Simulation summary

DFT-r2SCAN predicts that Ru5Si3 [Pbam, no. 55] has a compression modulus of 268 GPa.

r²SCAN+rVV10 predicts that the (001) surface of AgCuZnSiTe4 [I-4] (remark: may be polar) has an E_surf of 0.97 J/m2.

r²SCAN+rVV10 gives Ba5Bi3O [I4/mcm, no. 140] an average volume per atom of 38.3 Å3/atom.

DFT-HSE06 predicts that InAlO2 [Pbca] has an average volume per atom of 15.5 Å3/atom.

a hydrogen-like model (on r²SCAN's band mass) gives Hf-site Sb in MgHfN2 [I41/amd, no. 141] (remark: a hydrogen-like estimate) a donor CTL below the CB minimum of 0.00 eV and a depth of the deepest CTL from the closest band edge of 0.00 eV.

the study of adsorption in HSE06 (starting from r²SCAN's structures) predicts that the (100) surface of Ti3AlC4 [Pm-3m, no. 221] has an adsorption energy E_ads of S at the HSE06 level of -1.71 eV.

r²SCAN+rVV10, against HSE06's band edges gives In-site Co in CdInPS [R3m, no. 160] a donor CTL below the CB minimum of 1.46 eV, a defect acceptor level above the valence band edge of 0.58 eV, a depth of the deepest CTL from the closest band edge of 0.58 eV, a defect luminescence band maximum of 0.82 eV and a classical capture barrier height in the configuration coordinate diagram of 0.93 eV.

DFT-r2SCAN gives the (010) surface of YRu2RhB2 [Cmmm, no. 65] an E_surf of 2.13 J/m2.